DFT results

C<sub>12</sub>H<sub>10</sub>Cd<sub>2</sub>N<sub>16</sub> (space group P-1) by r2SCAN+rVV10 => m<sub>e</sub>* at 7° from [10−1] 24 m_e, m<sub>e</sub>* at 12° from b 39 m_e
Zn<sub>2</sub>Ca<sub>2</sub>Sr<sub>5</sub> (space group Cmce) by r²SCAN => average volume per atom 42.2 Å³ per atom
PdBa<sub>2</sub>TeO<sub>6</sub> (space group C2/m) by r²SCAN => shear elastic modulus 32.5 GPa, tensile modulus 88.3 GPa, Poisson coefficient 0.36, ρ<sub>calc</sub> 6.71 g cm⁻³, bulk modulus B 103 GPa, universal anisotropy index A^U 1.6
RhCo<sub>2</sub>Te<sub>6</sub> (space group C2/m) by r²SCAN => V<sub>zz</sub>(Co) 1.39 ×10²¹ V/m², cobalt electric field gradient (EFG) asymmetry parameter 0.46, abs(C<sub>Q</sub>) for Co 14.1 MHz, maximum cobalt nuclear quadrupole resonance (NQR) frequency 2.96 MHz, V<sub>zz</sub>(Rh) -3.34 ×10²¹ V/m², rhodium electric field gradient (EFG) asymmetry parameter 0.85
Al<sub>4</sub>NiLa<sub>3</sub> (space group Pmmn) by r²SCAN => σ<sub>abs</sub>/V for a small spherical nanoparticle in water at λ = 400–700 nm 17 μm²/μm³, σ<sub>abs</sub>/V for a small spherical nanoparticle in water at λ = 700–1350 nm 4.7 μm²/μm³
PuLi<sub>2</sub>K<sub>2</sub>Se<sub>4</sub> (space group C2/m) by r2SCAN+rVV10 shifted to the HSE06 gap => refractive index at 13° from [001] at a wavelength of 589 nm 2.53, RI at 589 nm (vibration direction 33° from a) 2.69, n<sub>b</sub>(589 nm) 2.84
MnMgCs<sub>2</sub>Br<sub>6</sub> (space group R-3m) by r2SCAN+U+rVV10 => average volume per atom 31.4 Å³ per atom
Pd<sub>3</sub>Rh<sub>3</sub>Hf<sub>2</sub> (space group Pmmm) by r²SCAN => per-atom electron population of the occupied Hf(5d) states 2.8, occupied Hf 5d band center relative to the Fermi level -2.95 eV, per-atom electron population of the occupied Rh(4d) states 8.3, occupied Rh 4d band center relative to the Fermi level -2.39 eV, per-atom electron population of the occupied Pd(4d) states 9.2, occupied Pd 4d band center relative to the Fermi level -3.34 eV